{"formula": "gas-phase dissociation SbH2(vinyl)⁻ → SbH(vinyl)⁻ + H", "xc": "ωB97M-V//ωB97X-D3(BJ)", "remark": "not checked against measurements; the ion is at best metastable", "D(0 K) [eV]": 0.89}
{"formula": "the gas-phase dissociation BCl2(acac)⁻ → BCl(acac) + Cl⁻", "case": "acac: acetylacetonato", "xc": "ωB97M-V//ωB97X-D3(BJ)", "remark": "not checked against measurements", "D(0 K) [eV]": 1.14}